Simulation summary

Task: estimate the r²SCAN ΔSCF on r²SCAN+rVV10 geometries result for a surface Cu atom (bonded to 9 Cu, and to B of the adsorbate; level with the adsorbate-free surface's top heavy atom; one of 2 alike) beside the adsorbed product of the step BH3 → BH2* + H* on clean Cu(111) (coverage = 1.14/nm2) (remark: its lab check passed, but had no case like this; the product may have lower forms).
Answer: Cu 2p3/2 BE (vs. E_F, one-point calibration to experiment) 932.83 eV, Cu 2p3/2 binding energy shift relative to the substrate peak 0.02 eV, initial-state term of ΔE_B(Cu 2p3/2) relative to the substrate line 0.10 eV and final-state relaxation term in BE(Cu 2p3/2) − BE(substrate Cu 2p3/2) -0.08 eV